Simulation summary

[LAK on r²SCAN geometries] amorphous Ga2O3, O atom (bonded to 3 Ga at 1.83 to 2.26 Å), defect-free, quenched sample 6 (remark: such values missed their lab check; a learned potential made the glass): electric quadrupole coupling constant C_Q of the O-17 nucleus = 5.04 MHz
[r²SCAN] In-Ga-O in the amorphous phase (In:Ga at. ratio 1:5), O atom (bonded to 3 Ga; 2.94 Å from the defect) at an O vacancy (charge +2; the missing O was bonded to 2 Ga; nearest metals Ga at 2.7 Å, Ga at 2.7 Å, Ga at 2.9 Å, Ga at 2.9 Å and Ga at 3.4 Å) (remark: such values missed their lab check; a learned potential made the glass; includes a lasting rearrangement of the glass): electric quadrupole coupling constant C_Q of the O-17 nucleus = 5.69 MHz, electric field gradient asymmetry parameter = 0.59
[LAK on r²SCAN geometries] In-Zn-O in the amorphous phase (In:Zn at. ratio 5:1), O atom (bonded to 2 In and 2 Zn; 3.13 Å from the defect) at an O vacancy holding one H (charge +1; as H on metal; the missing O was bonded to 4 In; nearest metals In at 2.0 Å, In at 2.4 Å, In at 2.4 Å, In at 2.9 Å and In at 3.4 Å) (remark: such values missed their lab check; a learned potential made the glass): electric quadrupole coupling constant C_Q of the O-17 nucleus = -2.01 MHz
[r²SCAN] amorphous In2O3, O atom (bonded to 4 In; 3.44 Å from the defect) at an O vacancy holding two H (charge +2; as one H on metal and a hydroxyl; the missing O was bonded to 4 In; nearest metals In at 2.1 Å, In at 2.1 Å, In at 2.4 Å, In at 2.6 Å and In at 3.5 Å) (remark: such values missed their lab check; a learned potential made the glass): electric quadrupole coupling constant C_Q of the O-17 nucleus = 1.26 MHz, electric field gradient asymmetry parameter = 0.68
[LAK on r²SCAN geometries] Ga-Zn-O in the amorphous phase (Ga:Zn at. ratio 1:1), O atom (bonded to 2 Ga and 1 Zn at 1.83 to 2.04 Å), non-defective cell, melt-quench realization 7 (remark: such values missed their lab check; a learned potential made the glass): electric quadrupole coupling constant C_Q of the O-17 nucleus = 4.23 MHz
[HSE06 on r²SCAN geometries] amorphous oxide with a metal composition of In:Ga:Zn = 3:2:1, O atom (bonded to 4 In; 3.41 Å from the defect) at an O vacancy (charge +2; the missing O was bonded to 4 In; nearest metals In at 2.2 Å, In at 2.4 Å, In at 2.5 Å, In at 2.5 Å and In at 3.0 Å) (remark: such values missed their lab check; a learned potential made the glass; the sign means little, as η is near 1): electric quadrupole coupling constant C_Q of the O-17 nucleus = 1.92 MHz
[HSE06 on r²SCAN geometries] amorphous oxide with a metal composition of In:Ga:Zn = 1:3:2, O atom (bonded to 1 In, 1 Ga and 1 Zn; 3.47 Å from the defect) at an O vacancy with one H 2.5 Å away (charge -1; as H on metal; the missing O was bonded to 2 In, 1 Ga and 1 Zn; the metals nearest to the vacant site are In at 1.8 Å, In at 1.9 Å, Ga at 2.3 Å, Zn at 2.5 Å and Zn at 3.7 Å) (remark: such values missed their lab check; a learned potential made the glass; metals trap two of the electrons, and in HSE06 such forms are almost never as stable as charge +1): electric quadrupole coupling constant C_Q of the O-17 nucleus = 5.08 MHz
[LAK on r²SCAN geometries] amorphous oxide with a metal composition of In:Ga:Zn = 10:1:1, O atom (bonded to 2 In and 1 Ga at 1.89 to 2.12 Å), non-defective cell, melt-quench realization 7 (remark: such values missed their lab check; a learned potential made the glass): electric quadrupole coupling constant C_Q of the O-17 nucleus = 3.77 MHz